Calculated properties

| crystal | space group | system | functional | remark | result |
|---|---|---|---|---|---|
| Hg3CdSe2STe | Cm, No. 8 | - | Stillinger-Weber (force field) | - | cell volume per atom 28.6 Å³ per atom |
| intermetallic Mg2AuAg | P4/mmm, No. 123 | - | r2SCAN | - | ρ × λ parallel to the c axis 9.399 10⁻¹⁶ Ω m²; energy difference ΔE with respect to the Fm-3m phase 14.80 meV per atom |
| CaMgSe2 | Cmcm | - | HSE06 | - | calculated energy band gap 3.11 eV |
| CaRh2GaSi (calcium rhodium gallium silicide) | I4mm, No. 107 | - | rMS-RPBEl | - | cell volume per atom 17.6 Å³ per atom |
| Rb2Cu2HfS4 (rubidium copper hafnium sulfide) | C222, No. 21 | - | r2SCAN | - | cell volume per atom 24.2 Å³ per atom |
| intermetallic Sr2ZnIn3 | Cm, No. 8 | - | optB88-vdW | doubtful: it includes the strain energy of another functional's geometry | formation energy -0.50 eV atom⁻¹ |
| Ga3BP4 | Cm, No. 8 | - | PBEsol | - | cell volume per atom 17.7 Å³ per atom |
| InSnRbBr4Cl2 | C2, No. 5 | - | optPBE-vdW | - | formation energy -1.36 eV atom⁻¹ |
| KSrAs (potassium strontium arsenide) | F-43m, No. 216 | - | PBEsol | - | calculated minimum vertical band gap 1.473 eV |
| In2GeCl2Br2 | Immm, No. 71 | - | LDA | - | calculated minimum vertical band gap 1.757 eV |
| intermetallic Zn3Pt6CoNi2 | C2/m, No. 12 | at the lattice parameters of Mg3Pt6CoNi2 | HSE06 | - | net magnetic moment μ 0.48 μB/atom |
| rhombohedral InSe | - | at 3 GPa | rev-vdW-DF2 | - | cell volume per atom 27.4 Å³ per atom |
| ZrWCoSi2 (zirconium tungsten cobalt silicide) | I-4m2, No. 119 | - | r²SCAN+rVV10 | - | cell volume per atom 15.1 Å³ per atom |
| cubic antiperovskite AuCa3N | - | - | r2SCAN | without LO-TO splitting | maximum zone-center phonon frequency (no LO-TO splitting) 330 cm-1 |
| BaCu2O2 (barium copper oxide) | I41/amd, No. 141 | [001]–[100] shear strain: +2.25% | r2SCAN | - | strain energy Es 0.483 meV per atom; shear stress 0.417 GPa |
| RbAg2AuS2 | C2/m | +1.6% biaxial strain in the (010) plane | PBEsol | without LO-TO splitting | maximum zone-center phonon frequency (no LO-TO splitting) 353 cm-1 |
| Ru2Nb2CN | Imm2, No. 44 | - | r2SCAN | - | ρ 9.182 g/cm³; average nearest-neighbor distance 2.043 Å; unit-cell parameter a 4.268 Å; unit-cell parameter b 4.361 Å; c-axis length 8.044 Å; mean distance between the niobium site and the 3 closest atoms 2.124 Å |
| Cd4ZnS5 (cadmium zinc sulfide) | I-4m2, No. 119 | - | HSE06 | - | cell volume per atom 24.3 Å³ per atom |
| AlB3P2As2 | Cmm2 | - | r²SCAN+SOC | - | formation energy -0.14 eV atom⁻¹ |
| LuScV2O8 (lutetium scandium vanadium oxide) | I-4, No. 82 | - | PBEsol | - | cell volume per atom 10.7 Å³ per atom |
| Ge4SnTe5 | Immm, No. 71 | - | rVV10 | doubtful: it includes the strain energy of another functional's geometry | formation energy -0.12 eV atom⁻¹ |
| Sc2HfCu | P4/mmm | - | optB88-vdW | - | cell volume per atom 19.8 Å³ per atom |
| Sr2SnPbSi (strontium tin lead silicide) | Pm, No. 6 | - | r2SCAN | - | ρ 5.626 g/cm³; average nearest-neighbor distance 2.968 Å; unit-cell parameter a 4.192 Å; unit-cell parameter b 4.747 Å; c-axis length 8.110 Å; interaxial angle β in the conventional cell 104.6 degrees |
| Al2BP2As | P3m1 | -0.5% biaxial strain in the (0001) plane | PBEsol | - | strain energy Es 0.576 meV per atom; avg. in-plane stress (+ = tension) -0.996 GPa |
| Ru4Sr2Ge2AsP | Amm2, No. 38 | +2% biaxial strain parallel to (100) | AM05 | - | cell volume per atom 18.9 Å³ per atom |
| intermetallic NiCo | Fddd, No. 70 | - | PBEsol | doubtful: it relaxed to a cell whose proportions differ from the given one's by over 8% | cell volume per atom 10.4 Å³ per atom |
| Li2ZnGeTe4 | I-4 | - | HISS+SOC | - | calculated minimum vertical band gap 2.231 eV; mh* (harmonic average over directions) 0.320 m₀ |
| intermetallic YCu3Al2 | Cmmm, No. 65 | - | PBEsol | - | formation energy -0.43 eV atom⁻¹ |
| SnHgAg2S2Se2 | Fmm2, No. 42 | - | optB88-vdW | - | calculated energy band gap 0.00 eV |
| TiTa2Si2 (titanium tantalum silicide) | P4/mbm, No. 127 | - | PBEsol+DMFT | - | calculated energy band gap 0.00 eV |
| YAgAs (yttrium silver arsenide) | P63/mmc, No. 194 | - | PET-OMAD-S (machine-learned potential) | - | bulk elastic modulus 84 GPa |
| TiMoN2 (titanium molybdenum nitride) | I41/amd, No. 141 | - | r2SCAN | - | formation energy -1.06 eV atom⁻¹ |